Calculated properties

A substitutional Zr impurity at the Hf site in Hf<sub>2</sub>Si (dihafnium silicide) in I4/mcm, No. 140 (1-in-16 replacement) was studied in DFT-PBEsol, where its electronic density of states near the Fermi level (within about 0.4 eV) equals 0.475 states/eV per atom.
Within MS1, ZrAuCu(11-20) surface in P-6m2, No. 187 (slab thickness = 13.4 Å) (remark: doubtful: it includes the strain energy of another functional's geometry) is found to have a surface energy of 2.0 J/m2.
A neutral Au self-interstitial in Sr<sub>2</sub>Au<sub>3</sub>Sn<sub>4</sub>Ge in P-4m2, No. 115 (30-atom supercell) was studied in TASK, where its electronic density of states near the Fermi level (within about 0.4 eV) equals 0.286 states/eV per atom.
Within SG4, ordered InP<sub>0.25</sub>Sb<sub>0.75</sub>(11-20) surface in R3m, No. 160 (slab thickness = 11.2 Å) (remark: doubtful: it includes the strain energy of another functional's geometry) is found to have a surface energy of 0.4 J/m2.